| Compound | Space group | Case | Functional | Formation energy [eV] |
|---|---|---|---|---|
| tetragonal ordered Cu₂Sb₀.₇₅As₀.₂₅ | P4mm | neutral Cu-site vacancy (site 3 of 6), 24-atom simulation cell, with respect to the elemental phases | PET-MAD-S 1.6 (machine-learned potential) | 0.14 |